BEEF-vdW gives LaZnSi3 (I-4m2, #119) a mean atomic volume of 19.1 Å3/atom.
DFT-r2SCAN predicts that ordered ZnS0.4Se0.6 (Imm2, #44) (-1.2% [010] uniaxial strain) has a longest S bond length in the first coordination shell of 2.356 Å and a mean lateral strain ε_lat of 0.348 %.